Calculated properties

With harmonic transition-state theory on r²SCAN+rVV10//rev-vdW-DF2, we obtain for the reaction Mo(C6H6)2* → Mo(cyclo[CCHCHCHCHCH])(C6H6)* + H* on Mo(110) precovered with 1.7 C6H6 per nm² (supercell area of 1.75 nm²) (remark: the same calculation in rev-vdW-DF2 missed its lab check on clean surfaces' barriers; any barrier to entering the layer is left out; may be too fast, as any rise to the separated fragments isn't counted) a log₁₀ of the reaction probability per gas-surface collision at 300 °C, without blocking by the layer of 0.0.